Relaxed structures from a DFT study of the gas-phase ligand exchange Rh(CH3)3F3 + Al(CH3)3 → Rh(CH3)4F2 + Al(CH3)2F

They can include metastable forms and fragments. Learned potentials proposed many of the starting structures.

A free molecule (3 C, 3 F, 9 H and 1 Rh atoms, doublet), relaxed in ωB97X-D3(BJ):
16
pbc="F F F"
Rh 0.511 -0.097 0.797
C -1.199 0.696 -0.178
H -1.987 0.337 0.492
H -1.085 1.778 -0.111
H -1.27 0.326 -1.203
C 1.31 1.144 -0.641
H 1.18 0.705 -1.639
H 0.911 2.159 -0.565
H 2.366 1.117 -0.333
C -0.467 -1.714 -0.12
H 0.016 -2.535 0.415
H -1.535 -1.659 0.091
H -0.202 -1.675 -1.182
F 1.872 -1.248 0.207
F 0.12 1.521 1.708
F -0.54 -0.855 2.263

A free molecule (3 C, 3 F, 9 H and 1 Rh atoms, quartet), relaxed in ωB97X-D3(BJ):
16
pbc="F F F"
Rh 0.29 -0.374 0.142
C 1.33 1.933 -0.586
H 0.6 2.401 -1.25
H 2.208 1.456 -1.026
H 1.373 2.247 0.46
C -1.38 0.689 -0.329
H -1.377 0.882 -1.407
H -1.415 1.584 0.301
H -2.166 -0.031 -0.047
C -0.409 -2.162 0.717
H -0.93 -2.59 -0.148
H -1.036 -1.986 1.6
H 0.511 -2.71 0.962
F 2.157 -0.609 0.355
F 0.004 0.255 1.9
F 0.238 -0.984 -1.644

A free molecule (3 C, 3 F, 9 H and 1 Rh atoms, doublet), relaxed in ωB97X-D3(BJ):
16
pbc="F F F"
Rh 0.187 -0.339 0.421
C -0.023 1.43 1.393
H -0.188 2.249 0.69
H -0.82 1.27 2.123
H 0.996 1.37 1.811
C 0.866 0.619 -1.247
H 1.277 -0.136 -1.934
H 0.038 1.166 -1.716
H 1.668 1.309 -0.943
C -0.86 -1.653 -0.718
H -0.017 -2.364 -0.749
H -1.699 -1.975 -0.096
H -1.131 -1.214 -1.68
F 1.893 -0.983 0.683
F -1.554 0.44 -0.026
F -0.634 -1.189 1.99

A free molecule (4 C, 2 F, 12 H and 1 Rh atoms, doublet), relaxed in ωB97X-D3(BJ):
19
pbc="F F F"
Rh -0.717 -0.489 0.194
C 1.072 -0.213 1.251
H 1.489 -1.223 1.335
H 0.849 0.151 2.258
H 1.769 0.457 0.733
C -0.761 1.437 0.981
H -0.805 1.334 2.068
H -1.75 1.713 0.587
H 0.023 2.12 0.645
C 0.699 -1.478 -0.965
H 0.214 -1.736 -1.91
H 1.66 -0.974 -1.098
H 0.785 -2.371 -0.328
C -0.304 0.735 -1.457
H -0.401 0.153 -2.379
H 0.682 1.212 -1.392
H -1.103 1.485 -1.439
F -1.5 -0.878 1.909
F -1.901 -1.438 -0.991

The products' complex (1 Al, 6 C, 3 F, 18 H and 1 Rh atoms, doublet), relaxed in ωB97X-D3(BJ):
29
pbc="F F F"
Rh 0.541 -0.178 -0.681
C 1.685 -0.797 -2.334
H 0.934 -1.054 -3.088
H 2.236 0.08 -2.676
H 2.342 -1.644 -2.108
C -0.085 -2.109 -1.163
H -0.777 -2.377 -0.361
H -0.656 -1.913 -2.08
H 0.697 -2.858 -1.309
C 2.527 0.34 -0.297
H 3.218 -0.505 -0.238
H 2.796 1.067 -1.067
H 2.39 0.847 0.664
F -1.578 -0.151 -0.225
F 0.517 1.427 -1.763
F 0.122 1.275 0.94
Al -1.655 1.188 0.979
C 1.046 -1.353 0.967
H 0.084 -1.693 1.373
H 1.504 -0.674 1.692
H 1.706 -2.196 0.735
C -2.468 2.763 0.173
H -2.367 3.655 0.816
H -3.547 2.625 -0.016
H -1.987 2.997 -0.792
C -2.215 0.426 2.693
H -1.632 -0.469 2.972
H -2.1 1.153 3.516
H -3.278 0.129 2.679

An intermediate (1 Al, 6 C, 3 F, 18 H and 1 Rh atoms, doublet), relaxed in ωB97X-D3(BJ):
29
pbc="F F F"
Rh 0.827 -0.106 -2.038
C 0.002 1.655 -1.792
H -0.297 2.068 -2.76
H -0.841 1.409 -1.126
H 0.774 2.233 -1.259
C 2.576 -0.186 -2.913
H 2.985 -1.163 -2.609
H 2.461 -0.067 -3.995
H 3.145 0.627 -2.432
C -0.335 -1.679 -2.148
H 0.325 -2.505 -1.834
H -1.089 -1.453 -1.377
H -0.737 -1.78 -3.161
F 1.518 -0.384 -0.243
F 0.184 0.16 -3.88
F -1.71 -0.139 0.34
Al -1.205 0.306 1.894
C 0.008 1.83 1.961
H 0.905 1.633 1.351
H -0.473 2.743 1.567
H 0.336 2.053 2.99
C 0.258 -1.49 2.333
H -0.418 -2.349 2.325
H 0.674 -1.183 3.297
H 0.774 -1.193 1.406
C -2.459 -0.198 3.311
H -1.991 -0.193 4.309
H -3.283 0.538 3.334
H -2.912 -1.189 3.147

An intermediate (1 Al, 6 C, 3 F, 18 H and 1 Rh atoms, doublet), relaxed in ωB97X-D3(BJ):
29
pbc="F F F"
Rh -0.201 -0.107 -1.472
C 1.639 -0.647 -2.195
H 1.517 -1.598 -2.729
H 2.376 -0.743 -1.387
H 1.948 0.117 -2.919
C -0.008 -1.988 -0.764
H 0.913 -2.134 -0.192
H -0.061 -2.623 -1.658
H -0.9 -2.076 -0.128
C 0.881 1.569 -1.158
H 0.166 2.191 -0.602
H 1.791 1.384 -0.581
H 1.085 1.955 -2.165
F -2.217 0.48 -0.739
F -0.644 -0.193 -3.27
F -0.134 0.111 0.641
Al -1.858 0.576 0.988
C -2.701 -0.885 1.972
H -2.649 -1.858 1.453
H -3.771 -0.678 2.148
H -2.238 -1.023 2.965
C -1.878 2.424 1.617
H -1.362 2.526 2.588
H -1.4 3.134 0.92
H -2.912 2.78 1.77
C 3.148 -0.674 1.206
H 3.438 -1.726 1.245
H 2.12 -0.377 1.426
H 3.911 0.085 1.018

An intermediate (1 Al, 6 C, 3 F, 18 H and 1 Rh atoms, doublet), relaxed in ωB97X-D3(BJ):
29
pbc="F F F"
Rh -0.313 1.583 -1.503
C -1.3 2.434 -0.039
H -2.157 2.988 -0.435
H -1.566 1.566 0.585
H -0.538 3.062 0.451
C 0.751 2.723 -2.686
H 1.449 2.017 -3.166
H 0.098 3.249 -3.389
H 1.299 3.387 -1.998
C -0.978 -0.118 -2.212
H -0.071 -0.627 -2.574
H -1.364 -0.598 -1.298
H -1.741 0.065 -2.975
F 1.204 0.929 -0.48
F -1.812 2.29 -2.565
F -1.296 -0.64 1.004
Al -0.097 -1.757 1.433
C 1.484 -0.261 2.342
H 1.439 0.26 1.372
H 0.946 0.147 3.202
H 2.316 -0.943 2.544
C 0.898 -2.513 -0.062
H 1.678 -3.217 0.274
H 1.387 -1.714 -0.643
H 0.233 -3.067 -0.748
C -0.426 -2.661 3.138
H 0.484 -3.129 3.549
H -0.843 -1.987 3.904
H -1.164 -3.468 2.976
